Compound	Symmetry	System	Method	Remark	Result
CdZnO2	P3m1	neutral vacant Cd site (site 1 of 3), supercell of 36 atoms	PBEsol	doubtful: the moment doesn't fit the electron count, so bands are partly filled on this k-mesh	M_tot per cell 0.970 μ_B; maximum local spin moment 0.325 μ_B
Cd8S7Se	Cmmm	neutral vacant Cd site (site 4 of 4), supercell of 32 atoms	PBEsol	doubtful: the moment doesn't fit the electron count, so bands are partly filled on this k-mesh	M_tot per cell 0.852 μ_B; maximum local spin moment 0.072 μ_B
Cd5S3Se2	Cm	As at the Se position (site 1 of 2), site fraction 1/6	LDA	doubtful: the moment doesn't fit the electron count, so bands are partly filled on this k-mesh	M_tot per cell 0.556 μ_B; maximum local spin moment 0.244 μ_B
YRh3C	Pm-3m	neutral vacant C site, supercell of 40 atoms	r²SCAN	doubtful: the moment doesn't fit the electron count, so bands are partly filled on this k-mesh	M_tot per cell 1.071 μ_B; maximum local spin moment 0.064 μ_B
MgZnO2	P3m1	neutral vacant Zn site (site 2 of 2), supercell of 32 atoms	r²SCAN	-	M_tot per cell 2 μ_B; maximum local spin moment 0.406 μ_B
Be5O4S	R3m	As at the S position, site fraction 1/4	vdW-DF2	doubtful	M_tot per cell 0.000 μ_B; maximum local spin moment 0.000 μ_B
WSeTe	P-6m2	Sc substituting for W (next to 6 Se), 1 in 8	vdW-DF-C09	doubtful	M_tot per cell 0.252 μ_B; maximum local spin moment 0.058 μ_B
ZrO2	Pnma	N at the O position (3-fold site), with 6.25% nitrogen	PBE	-	M_tot per cell 1 μ_B; maximum local spin moment 0.658 μ_B
spinel CdCr2S4	Fd-3m	Co substituting for Cr, 12.5% Co	LDA	-	M_tot per cell 21 μ_B; maximum local spin moment 3.168 μ_B
β-Si3N4	-	C at the N position (site 1 of 2), site fraction 1/16	LDA	doubtful: the moment doesn't fit the electron count, so bands are partly filled on this k-mesh	M_tot per cell 0.500 μ_B; maximum local spin moment 0.260 μ_B
galena (PbS)	Fm-3m	neutral S-on-Pb antisite, 32-atom cell	optB86b-vdW	-	M_tot per cell 2 μ_B; maximum local spin moment 0.539 μ_B
Ge3N4	P31c	C substituting for N (site 3 of 4), 1 in 16	LDA	-	M_tot per cell 1 μ_B; maximum local spin moment 0.801 μ_B
Li2TaSbO6	R3	neutral vacant Sb site, supercell of 40 atoms	PBEsol	-	M_tot per cell 5 μ_B; maximum local spin moment 0.801 μ_B
Li2PtH4	I4/mmm	neutral vacant Li site, supercell of 28 atoms	PBE	doubtful: the moment doesn't fit the electron count, so bands are partly filled on this k-mesh	M_tot per cell 0.874 μ_B; maximum local spin moment 0.141 μ_B
WMoO6	P4/n	neutral vacant Mo site, supercell of 32 atoms	PBE	-	M_tot per cell 5.965 μ_B; maximum local spin moment 0.931 μ_B
Ca2Mn3O8	C2/m	Sb at the Mn position (site 2 of 2), site fraction 1/6	PBEsol	-	M_tot per cell 14 μ_B; maximum local spin moment 2.362 μ_B
alpha-quartz SiO2	P3221	N substituting for O, 1 in 18	LDA	-	M_tot per cell 1 μ_B; maximum local spin moment 0.527 μ_B
SnSiO4	P21	Cl at the O position (site 3 of 8), site fraction 1/16	PBEsol	doubtful	M_tot per cell 0.398 μ_B; maximum local spin moment 0.040 μ_B
LaCu2InO4	C2/m	N at the O position (2-fold site), +2% biaxial strain in the (001) plane (indexed on the ordered cell), 25% N doping	PBE+U	-	M_tot per cell 1 μ_B; maximum local spin moment 0.377 μ_B
Bi2FeAlO6	R3	Zn at the Fe position, site fraction 1/4	PBEsol+U	not the ground state	M_tot per cell 14.01 μ_B; maximum local spin moment 4.101 μ_B
wurtzite AlN	-	neutral interstitial H, supercell of 48 atoms	mBJ	-	M_tot per cell 1 μ_B; maximum local spin moment 0.377 μ_B
GaS	-	Sn at the Ga position in a sheet, site fraction 1/18	HSE03	doubtful	M_tot per cell 1 μ_B
MgSnN2	R3m	neutral antisite Mg on the Sn sublattice, supercell of 28 atoms	PBEsol	-	M_tot per cell 2 μ_B; maximum local spin moment 0.562 μ_B
K2SnAs2	C2/c	Sb at the Sn position, site fraction 1/6	PBEsol	doubtful: it relaxed to a cell whose proportions differ from the given one's by over 8%	M_tot per cell 1 μ_B; maximum local spin moment 0.073 μ_B
MgCdZnTe3	P3m1	In substituting for Zn, 1 in 4	PBE	doubtful: the moment doesn't fit the electron count, so bands are partly filled on this k-mesh	M_tot per cell 0.667 μ_B; maximum local spin moment 0.136 μ_B
alpha-Bi2Se3	-	As at the Se position (3-fold site), with 4.76% arsenic	PBE+D3(BJ)	doubtful: the moment doesn't fit the electron count, so bands are partly filled on this k-mesh	M_tot per cell 0.508 μ_B; maximum local spin moment 0.066 μ_B
Ba2ZrTiO6	P4mm	Ta at the Ti position, site fraction 1/4	PBEsol	doubtful	M_tot per cell 0.332 μ_B; maximum local spin moment 0.068 μ_B
rock-salt ScN	Fm-3m	neutral Sc vacancy, 54-atom cell	PBE	doubtful	M_tot per cell 0.184 μ_B; maximum local spin moment 0.026 μ_B
Sn4S5Se2Te	Cm	neutral vacant S site (site 4 of 4), supercell of 24 atoms	PBE+D3(BJ)	-	M_tot per cell 0.001 μ_B; maximum local spin moment 0.000 μ_B
Al2AsSb	R3m	neutral antisite Al on the Sb sublattice, supercell of 28 atoms	HSE03	doubtful	M_tot per cell 0.437 μ_B; maximum local spin moment 0.038 μ_B
2H-MoS2	-	neutral vacant Mo site, supercell of 24 atoms	vdW-DF-cx	doubtful: the moment doesn't fit the electron count, so bands are partly filled on this k-mesh	M_tot per cell 1.859 μ_B; maximum local spin moment 0.255 μ_B
rutile GeO2	P42/mnm	As substituting for O, 1 in 16	SCAN	-	M_tot per cell 1 μ_B; maximum local spin moment 0.343 μ_B